Computed values

1. MgBiS2Br, (100) thin film, film thickness ~13 Å, plane indexed on the ordered lattice, Sb replacing the outermost Bi atoms: DFT-HSE06 calculated band gap 1.98 eV
2. ordered Hg0.75Zn0.25S(010) in #8, 8.1 Å thick film: HISS+SOC calculated band gap 2.25 eV
3. TaRu, (010) thin film, approximately 10 Å thick, with Co on the outermost Ru sites: HSE12s calculated band gap 0.00 eV
4. CaGeO3 in C2/c: DFT-HSE06 calculated band gap 4.95 eV
5. BaPt2Ga2 in P4/nmm: DFT-HSE06 calculated band gap 0.00 eV
6. Ba4SO3 in P-43m: WC calculated band gap 2.28 eV
7. MgSc4Al5 in P4/mmm, (110) surface, 4.5 Å film: DFT-PBEsol calculated band gap 0.00 eV
8. Rb2KRhCl6 in #164: sX-LDA calculated band gap 3.72 eV